Calculated properties

## Au2 Bi1 In2 Ni2 Sb1 in No. 6
r²SCAN results
mean distance d_avg of the 8 nearest atoms from the Au site: 2.783 angstrom